Calculated properties

With a calculation of effective masses (r2SCAN on HSE06's structure, without spin-orbit coupling), we obtain for Pb2InTaO6 [#146] a smallest principal effective mass of holes of 1.42 m_e, a m_h* along the heaviest direction of 1.99 m_e, a splitting between the top two valence bands at the VBM of 0.68 eV, a minimum energy separation to the next conduction band for states near the CBM of 1.06 eV and a minimum splitting between the top two valence bands near the VBM of 0.24 eV.
Experiment gives Ag2Se (P212121) a hole mass of 0.54 m_e. With a calculation of effective masses (r2SCAN on HSE06's structure, without spin-orbit coupling), we obtain for Ag2Se [#63] a smallest principal effective mass of holes of 0.22 m_e, a m_h* along the heaviest direction of 1.79 m_e, a splitting between the top two valence bands at the VBM of 0.46 eV, a minimum energy separation to the next conduction band for states near the CBM of 0.22 eV, a minimum splitting between the top two valence bands near the VBM of 0.27 eV and an average effective mass of the heavier carrier (r2SCAN) of 0.50 m_e.
With a calculation of effective masses (r2SCAN on HSE06+D3's structure, without spin-orbit coupling), we obtain for InGaTe2 [#186] a smallest principal effective mass of holes of 0.09 m_e, a m_h* along the heaviest direction of 0.92 m_e, a splitting between the top two valence bands at the VBM of 0.96 eV, a minimum energy separation to the next conduction band for states near the CBM of 0.62 eV, a minimum splitting between the top two valence bands near the VBM of 0.86 eV and an average effective mass of the heavier carrier (r2SCAN) of 0.26 m_e.
With a calculation of effective masses (r2SCAN on HSE06's structure, without spin-orbit coupling), we obtain for tetragonal double perovskite Sr2GaSbO6 a smallest principal effective mass of holes of 1.05 m_e, a m_h* along the heaviest direction of 2.62 m_e, a splitting between the top two valence bands at the VBM of 0.00 eV, a minimum same-k energy spacing from the lowest conduction band to the next near the conduction band minimum in r²SCAN of 3.83 eV and a minimum splitting between the top two valence bands near the VBM of 0.00 eV.
With a calculation of effective masses (r2SCAN on HSE06's structure, without spin-orbit coupling), we obtain for Ca3PbS4 [#166] a smallest principal effective mass of holes of 0.429 m_e, a m_h* along the heaviest direction of 0.93 m_e and a splitting between the top two valence bands at the VBM of 0.75 eV.
Calculations on MgSb2O6 [#149] with a calculation of effective masses (r2SCAN on HSE06's structure, without spin-orbit coupling) yield a smallest principal effective mass of holes of 1.10 m_e, a m_h* along the heaviest direction of 14.79 m_e, a splitting between the top two valence bands at the VBM of 0.65 eV, a minimum energy separation to the next conduction band for states near the CBM of 5.00 eV and a minimum splitting between the top two valence bands near the VBM of 0.00 eV.
Calculations on LaGaN2 [I-42d] with a calculation of effective masses (r2SCAN on HSE06's structure, without spin-orbit coupling) yield a smallest principal effective mass of holes of 0.88 m_e, a m_h* along the heaviest direction of 2.88 m_e, a splitting between the top two valence bands at the VBM of 0.50 eV, a minimum energy separation to the next conduction band for states near the CBM of 0.83 eV and a minimum splitting between the top two valence bands near the VBM of 0.35 eV.
With a calculation of effective masses (r2SCAN on HSE06's structure, without spin-orbit coupling), we obtain for kyawthuite (BiSbO4) a smallest principal effective mass of holes of 0.962 m_e, a m_h* along the heaviest direction of 16.537 m_e and a splitting between the top two valence bands at the VBM of 0.21 eV.